First-principles data

Q: What does HSE06 (relaxed in HSE06) give for interstitial F in amorphous InGaZnO4 (mean over sites, Fermi level at the conduction band minimum, against ½F2) (remark: a learned potential made the glass; not checked against measurements)?
A: The formation energy (charge -1) is -3.16 eV.